First-principles data

crystal; symmetry; case; method; theoretical band gap [eV]; measured
Pd2Te2IBr3; Pm, #6; -; hybrid DFT (HSE06); 0.42; -
KTe; Pbam; -0.8% biaxial strain in the (001) plane; hybrid DFT (HSE06); 1.52; -
In4Al3P6Sb; Cm, #8; strained +4.5% in shear between [001] and [010]; PBEsol+D3(BJ); 0.89; -
Al5As3Se3; Pmm2; -; hybrid DFT (HSE06); 2.08; -
Co2CuAl3; Cmmm, #65; -; hybrid DFT (HSE06); 0.00; -
V3NbRu2; P4/mmm, #123; -; DFT (r2SCAN); 0.00; -
Ru4Zn2SnGe; P4/mmm; -; hybrid DFT (HSE06); 0.00; -
Co2RhNi3Mg6; Immm, #71; biaxial ε_∥ = -2%, (001) plane; hybrid DFT (HSE06); 0.00; -
alpha-rhombohedral B; -; under 7.5 GPa; rSCAN; 1.51; B (phase not stated) at ambient pressure: band gap = 1.5 eV (300 K)
Ag2HgBr2I2; P1, #1; biaxial ε_∥ = +1.5%, (010) plane; PBEsol+D3(BJ); 1.17; -
V5NbC2N4; Amm2, #38; -; HSEsol; 0.00; -
In4AlAs5; I-4, #82; same cell size and shape as In4AlP5; DD-r2SCANH; 1.64; -